NbV₂Mo₃ (P4/mmm) / DFT-r2SCAN / absorption cross section per particle volume (C_abs/V) for a small sphere immersed in water, 400 to 700 nm: 11 μm²/μm³ / absorption cross section per particle volume (C_abs/V) for a small sphere immersed in water, 700 to 1350 nm: 3.8 μm²/μm³
La₈RuIn₂ (C2/m) / DFT-r2SCAN / absorption cross section per particle volume (C_abs/V) for a small sphere immersed in water, 400 to 700 nm: 14 μm²/μm³ / absorption cross section per particle volume (C_abs/V) for a small sphere immersed in water, 700 to 1350 nm: 4.2 μm²/μm³
Mg2Pd2Bi (P4/mbm) / DFT-r2SCAN / absorption cross section per particle volume (C_abs/V) for a small sphere immersed in water, 400 to 700 nm: 19 μm²/μm³ / absorption cross section per particle volume (C_abs/V) for a small sphere immersed in water, 700 to 1350 nm: 3.1 μm²/μm³
BaPdAlSi₂ (I4̄m2) / DFT-r2SCAN / absorption cross section per particle volume (C_abs/V) for a small sphere immersed in water, 400 to 700 nm: 14 μm²/μm³ / absorption cross section per particle volume (C_abs/V) for a small sphere immersed in water, 700 to 1350 nm: 6.7 μm²/μm³
Nb2Fe5SiB2 (P4/mbm) / DFT-r2SCAN / absorption cross section per particle volume (C_abs/V) for a small sphere immersed in water, 400 to 700 nm: 7.8 μm²/μm³ / absorption cross section per particle volume (C_abs/V) for a small sphere immersed in water, 700 to 1350 nm: 2.4 μm²/μm³
Ba₂In₄GaSn₃ (P4̄m2) / DFT-r2SCAN / absorption cross section per particle volume (C_abs/V) for a small sphere immersed in water, 400 to 700 nm: 12 μm²/μm³ / absorption cross section per particle volume (C_abs/V) for a small sphere immersed in water, 700 to 1350 nm: 4.8 μm²/μm³
La₆GeSe₂S₃ (C2/m) / r2SCAN+rVV10 / absorption cross section per particle volume (C_abs/V) for a small sphere immersed in water, 400 to 700 nm: 23 μm²/μm³ / absorption cross section per particle volume (C_abs/V) for a small sphere immersed in water, 700 to 1350 nm: 19 μm²/μm³
Sr₂Mg₂Au (C2/c) / DFT-r2SCAN / absorption cross section per particle volume (C_abs/V) for a small sphere immersed in water, 400 to 700 nm: 35 μm²/μm³ / absorption cross section per particle volume (C_abs/V) for a small sphere immersed in water, 700 to 1350 nm: 5.3 μm²/μm³
Zr8C3As2N3 (P-3m1) / DFT-r2SCAN / absorption cross section per particle volume (C_abs/V) for a small sphere immersed in water, 400 to 700 nm: 22 μm²/μm³ / absorption cross section per particle volume (C_abs/V) for a small sphere immersed in water, 700 to 1350 nm: 4.9 μm²/μm³
NbZn (P4/mmm) / DFT-r2SCAN / absorption cross section per particle volume (C_abs/V) for a small sphere immersed in water, 400 to 700 nm: 11 μm²/μm³ / absorption cross section per particle volume (C_abs/V) for a small sphere immersed in water, 700 to 1350 nm: 5.9 μm²/μm³
TiCu₄Sn (F4̄3m) / DFT-r2SCAN / absorption cross section per particle volume (C_abs/V) for a small sphere immersed in water, 400 to 700 nm: 12 μm²/μm³ / absorption cross section per particle volume (C_abs/V) for a small sphere immersed in water, 700 to 1350 nm: 2.0 μm²/μm³
Ba₂Zn₄Ga₃Sn (P4̄m2) / DFT-r2SCAN / absorption cross section per particle volume (C_abs/V) for a small sphere immersed in water, 400 to 700 nm: 15 μm²/μm³ / absorption cross section per particle volume (C_abs/V) for a small sphere immersed in water, 700 to 1350 nm: 7.1 μm²/μm³